Within PET-MAD-S 1.6 (machine-learned potential), a neutral missing Se atom (site 2 of 8) in ZrSn₄S₂Se₈ in P1, triclinic (30-atom cell, μi = μi(pure element)) (remark: doubtful: it includes the strain energy of another functional's geometry) is found to have a formation energy of 1.30 eV. NpCu2Ge2 in I4/mmm was studied in HSE06, where its calculated band gap equals 0.00 eV. HfZr₂S₆ in P-31m, trigonal was studied in HSE06+D3, where its volume equals 23.1 Å³ per atom. Within PBEsol, the (001) surface plane of PtAu₅Cu₆ in Immm, orthorhombic (11.8 Å thin film) is found to have a work function of 4.90 eV. Within LDA, the (110) surface plane of antifluorite Rb₂O (14.2 Å thin film) is found to have a surface energy of 0.45 J/m². Within HSE06, a neutral missing Zn atom in Sc₄AgZn₂Al in R-3m, rhombohedral (32 atoms per supercell) is found to have a density of states within about 0.4 eV of the Fermi level of 0.535 states/eV per atom. Within r2SCAN-L, TlCdFBr₂ in P2₁/m, monoclinic (remark: doubtful: it includes the strain energy of another functional's geometry) is found to have a formation energy of -1.47 eV per atom. Within r2SCAN, the (100) surface plane of Zr₅FePt₂ in Pbam, orthorhombic (7.2 Å thin film) is found to have a surface energy of 1.52 J/m².